First-principles data

crystal; space group; theory; minimum sulfur–oxygen bond distance d_min [Å]; minimum silicon–oxygen bond distance d_min [Å]; minimum barium–oxygen bond distance d_min [Å]
monoclinic Ba2O28S8Si; P2_1/c; DFT-r2SCAN; 1.42; 1.77; 2.68